First-principles data

aminated monoclinic HfO2(001) slab with 3.8 NH2 and 3.8 OH per nm², both in bridge sites, surface O atom (bonded to 2 Hf, and to C of the adsorbate; accepting an H bond from O; 0.3 Å below the adsorbate-free surface's top heavy atom) beside intact adsorbed CO2, adsorbate coverage of 0.95 per nm²; r2SCAN on r2SCAN+rVV10 geometries (remark: the surface is metastable, as it has a lower form; at best metastable, as a reacted form is lower); initial-state Bader charge of O (no core hole) -1.24 e; atoms-in-molecules (AIM) charge on O with the core vacancy present and its charge counted -0.75 e
bare m-ZrO2(-111) surface, surface O atom (bonded to 2 Zr, and to Ga of the adsorbate; level with the adsorbate-free surface's top heavy atom) beside intact adsorbed GaEt3, adsorbate coverage of 0.75 per nm²; r2SCAN on r2SCAN+rVV10 geometries; initial-state Bader charge of O (no core hole) -1.28 e; atoms-in-molecules (AIM) charge on O with the core vacancy present and its charge counted -0.80 e
OH-terminated α-cristobalite SiO2(101) bearing 4.9 single Si–OH groups per square nanometer, surface O atom (bonded to H and Si, and to Ta of the adsorbate; donating an H bond to O; 0.2 Å below the adsorbate-free surface's top heavy atom) beside intact adsorbed TaBr5, adsorbate coverage of 0.61 per nm²; r2SCAN on r2SCAN+rVV10 geometries; initial-state Bader charge of O (no core hole) -1.49 e; atoms-in-molecules (AIM) charge on O with the core vacancy present and its charge counted -1.08 e
α-aluminum oxide [R-3c], complex formed by a calcium substitutional on aluminum and a zirconium substitutional on aluminum, charge 0, atom: O with 2 Al at 1.84 to 1.86 Å, 1 Zr at 2.08 Å and 1 Ca at 2.36 Å, 2.1 Å from the defect; DFT (r2SCAN); ground-state partial charge on oxygen from Bader analysis -1.54 e; defect-induced change in the Bader charge on oxygen 0.13 e
hydroxylated hexagonal La2O3(0001) (10.0 OH/nm²), surface O atom (bonded to H and 2 La; accepting an H bond from O; 0.2 Å above the adsorbate-free surface's top heavy atom) beside intact adsorbed HCOOH, adsorbate coverage of 0.83 per nm²; r2SCAN on r2SCAN+rVV10 geometries (remark: one of several forms of this termination; the surface is metastable, as it has a lower form; at best metastable, as a reacted form is lower; a bond of the surface opens); initial-state Bader charge of O (no core hole) -1.35 e
monoclinic gallium(III) oxide, complex formed by a zinc substitutional on gallium and lithium at an interstitial site, charge 0, on the Ga site with 6 O at 1.94 to 2.07 Å, atom: O with 2 Ga at 1.81 Å and 1 Zn at 1.91 Å, 1.9 Å from the defect; DFT (r2SCAN); ground-state partial charge on oxygen from Bader analysis -1.30 e; defect-induced change in the Bader charge on oxygen 0.00 e